Computed values

compound	space group	case	method	result
orthorhombic NiScGaO₄	Imma	at 600 K	r²SCAN+U	lattice thermal conductivity within one 100 nm grain (a) 6.5 W/(m K); lattice thermal conductivity within one 100 nm grain (b) 8.2 W/(m K); lattice thermal conductivity within one 100 nm grain (c) 6.5 W/(m K)
trigonal SrV₂O₆	P3̄1m	electron transport	r²SCAN + SOC	Seebeck coefficient at 600 K (doping 1e+18 per cm³) -763 μV/K; Seebeck coefficient at 600 K (doping 1e+19 per cm³) -564 μV/K; Seebeck coefficient at 600 K (doping 1e+20 per cm³) -366 μV/K; Seebeck coefficient at 600 K (doping 1e+21 per cm³) -169 μV/K
NaCl-type LaSb	-	-	PBEsol + SOC	superconducting temperature at other mu star (0.10) 0.00 K; superconducting temperature at other mu star (0.16) 0.00 K
spinel ZnIn₂O₄	Fd3̄m	electron transport	HSE06 + SOC	Seebeck coefficient at 900 K (doping 1e+18 per cm³) -453 μV/K; Seebeck coefficient at 900 K (doping 1e+19 per cm³) -259 μV/K; Seebeck coefficient at 900 K (doping 1e+20 per cm³) -98 μV/K